Computed values

| formula | space group | case | theory | remark | result |
|---|---|---|---|---|---|
| MnCoZn4 | P4/mmm, No. 123 | uniaxial strain ∥ [100]: -2% | PET-OMat-S (machine-learned potential) | - | lowest optical phonon at the zone centre (negative if imaginary) 70.19 cm⁻¹ |
| BaSrCa2P2O | I4mm | +1% uniaxial strain along [001] | HSE | - | lattice constant a 4.592 Å; lattice constant c 16.45 Å; density 3.668 g/cm³; mean distance to the nearest neighbour 2.673 Å; shortest distance from P to its first shell of neighbours 3.099 Å; mean transverse strain -0.173 % |
| Zr4PdAu | P4/mmm, No. 123 | - | GGA-PBEsol | without LO-TO splitting | top optical phonon 224 cm⁻¹ |
| In2N | P63mc | - | HSE12 | - | lowest optical phonon at the zone centre (negative if imaginary) 36.51 cm⁻¹ |
| WMo3Se8 | P-6m2, No. 187 | uniaxial strain ∥ [11-20]: -0.75% | rVV10 | - | energy relative to the unstrained cell 0.586 meV/atom; uniaxial stress, positive in tension -1.184 GPa |
| Ir2AgAuSn8 | I4/mmm | +6.75% shear strain between [001] and [100] | GGA-PBEsol | - | lowest optical phonon at the zone centre (negative if imaginary) 54.22 cm⁻¹ |
| La4Sc2O9 | P3m1, No. 156 | - | GGA-PBEsol | doubtful: the cell is unstable against strain in DFT | elastic constant C11 187.1 GPa; elastic constant C12 159.5 GPa; elastic constant C13 88.78 GPa; elastic constant C33 148.1 GPa; elastic constant C44 59.60 GPa |
| Ba2ZnTe2F2 | P-4m2, No. 115 | shear strain of +2.25% between the [001] and [100] directions | GGA-PBEsol | - | lowest optical phonon at the zone centre (negative if imaginary) 60.06 cm⁻¹; mean electronic relative permittivity 5.867; long-wavelength refractive index (mean over directions) 2.422 |
| LuIr | P63/mmc | +2.4% uniaxial strain along [0001], other dimensions held | r2SCAN+D3(BJ)+SOC | - | density of states within about 0.2 eV of the Fermi level 0.745 states/eV per atom; mean Fermi velocity 3.878 10⁵ m/s; energy relative to the unstrained cell 8.868 meV/atom; uniaxial stress, positive in tension 5.375 GPa |
| Nb3C2 | P-3m1 | - | DFT-LDA | - | volume 12 Å³ per atom |
| CdZn4S3Te2 | Imm2, No. 44 | - | HSE | - | calculated band gap 1.6 eV |
| NbTi5C6 | P-3m1 | - | HSEsol | - | calculated band gap 0.0 eV |
| Ga3BN2P2 | P-4m2, No. 115 | - | rev-vdW-DF2 | - | shear modulus (Hill average) 85.04 GPa; Young's modulus (Hill average) 210.9 GPa; elastic constant C11 269.7 GPa; elastic constant C12 42.10 GPa; elastic constant C13 93.19 GPa; elastic constant C33 220.5 GPa |
| Cd3SeSTe | C2221 | - | DFT-LDA | - | volume 28 Å³ per atom |
| In2GaAlAs4 | Cm | on the lattice of In2GaAlSb4 | GGA-PBEsol | without LO-TO splitting | top optical phonon 260 cm⁻¹ |
| Ti2Ge | P63/mmc, No. 194 | - | GGA-PBEsol | - | lowest optical phonon at the zone centre (negative if imaginary) 117.4 cm⁻¹ |